* dissociation of adsorbed CH3CH2C(O)CHCHCHC into adsorbed CH3CH2C(O)CHCCHC and H on Ru(0001): optB88-vdW//rev-vdW-DF2 (remark: not checked against measurements) reaction energy relative to isolated adsorbed species, without coadsorbate interactions -0.23 eV